Calculated properties

In0.125Al0.875P/In0.0625Al0.9375As on GaAs(001) was studied in HSE06+SOC, where its electron barrier from the first layer into the second equals 0.338 eV, its hole barrier from the first layer into the second equals -0.364 eV, its theoretical first layer's gap equals 1.949 eV and its theoretical second layer's gap equals 1.923 eV. H_i at the C49-TiSi₂(131)/Si(111) interface (areal density 1.3 × 10¹⁴ cm⁻²) was studied in DFT (r2SCAN) (remark: an idealized interface; this method failed its lab check), where its electron barrier equals 0.65 eV and its hole barrier equals 0.13 eV. the ML Bi₂Se₃/Mo(100) interface was studied in r2SCAN+rVV10 (remark: the sheet didn't stay whole), where its unrelaxed work of separation equals 5.021 J/m², its spacing equals 1.662 Å, its work function of the contact equals 3.913 eV and its change of vacuum level on adding the sheet equals 1.151 eV. Within r2SCAN+rVV10, TiPtGe(110) [F4̄3m] with a NiSi₂(110) [Fm3̄m] overlayer (remark: this method failed a lab check: work of separation) is found to have a work of separation of 2.59 J/m². the Ge₀.₄₀₆₂₅Si₀.₅₉₃₇₅/Ge interface, (001) orientation, at the in-plane lattice constant of Si₀.₂₅Ge₀.₇₅ was studied in HSE06+SOC, where its electron barrier from the first layer into the second equals 0.391 eV, its hole barrier from the first layer into the second equals -0.459 eV, its theoretical first layer's gap equals 0.772 eV and its theoretical second layer's gap equals 0.704 eV. Sb substituting for Si at the Si(001)/SiO₂ interface (dimer-containing model) (areal density 1.69 × 10¹⁴ cm⁻²) was studied in hybrid DFT (HSE06) (remark: a nearly equal site gives another shift; an idealized interface; this method failed its lab check), where its segregation energy (from the interior of Si) equals 0.01 eV. Within DFT (r2SCAN), an a-Hf₀.₇Ca₀.₃O₁.₇/GaN gate stack (remark: a learned potential made the glass) is found to have an insulator density of 7.228 g/cm³ and an insulator's optical permittivity of 3.720. Within dielectric-dependent PBE0, an a-Sr₀.₉Si₀.₁O₁.₁/GaN gate stack (remark: a learned potential made the glass) is found to have a theoretical insulator gap of 4.718 eV. Within r2SCAN+rVV10, Ga₂Se₃(010) [Cc] with a SnO(001) [P4/nmm] overlayer is found to have a work of separation of 0.46 J/m², a shortest distance across of 2.66 Å and an interface dipole of -0.58 eV. Within r2SCAN+rVV10, P42/nmc HfO2(100) on R-3 MnTiO3(01-12) is found to have a work of separation of 2.15 J/m², a shortest distance across of 1.80 Å and an interface dipole of -0.79 eV. Fm-3m GdSb(100) on I4/mmm OsAl2(001) was studied in r2SCAN+rVV10 (remark: this method failed a lab check: work of separation), where its work of separation equals 1.58 J/m². Within r2SCAN+rVV10, CsO(011) [Immm] with a W₂C(010) [Pbcn] overlayer is found to have a shortest distance across of 3.33 Å and an interface dipole of 2.61 eV.